the study of doping limits (r2SCAN, against HSE06's band edges) predicts that monoclinic Na₄MgSi₂Se₆ (C2, monoclinic) has a n-type doping limit below the conduction-band bottom of 1.828 eV and a p-type doping limit above the valence-band top of 0.68 eV.

the study of doping limits (r2SCAN+rVV10, against HSE06's band edges) predicts that LiSnN (P63mc) has a n-type doping limit below the conduction-band bottom of 0.39 eV.

the study of doping limits (r2SCAN, against HSE06's band edges) predicts that monoclinic Na₂ZrTe₃ (C2/m, monoclinic) has a n-type doping limit below the conduction-band bottom of -0.20 eV and a p-type doping limit above the valence-band top of -0.05 eV.

the study of doping limits (r2SCAN, against HSE06's band edges) predicts that orthorhombic Sr₂CdO₃ (Immm, orthorhombic) has a n-type doping limit below the conduction-band bottom of 0.06 eV and a p-type doping limit above the valence-band top of 0.51 eV.

the study of doping limits (r2SCAN+rVV10, against HSE06's band edges) predicts that rhombohedral YInSe₃ (R3m, rhombohedral) has a n-type doping limit below the conduction-band bottom of -0.42 eV, a p-type doping limit above the valence-band top of 0.38 eV and a lower doping limit of -0.42 eV.

the study of doping limits (r2SCAN, against HSE06's band edges) predicts that rhombohedral K₃Tl₃SnO₈ (R3̄m, rhombohedral) has a n-type doping limit below the conduction-band bottom of 0.30 eV and a p-type doping limit above the valence-band top of 1.41 eV.

the study of doping limits (r2SCAN, against HSE06's band edges) gives CuCdGaTe3 (Cm) a n-type doping limit below the conduction-band bottom of 0.22 eV and a p-type doping limit above the valence-band top of -0.15 eV.

the study of doping limits (r2SCAN, against HSE06's band edges) gives tetragonal BeCdSi₂P₄ (I4̄, tetragonal) a n-type doping limit below the conduction-band bottom of 0.13 eV and a p-type doping limit above the valence-band top of 0.35 eV.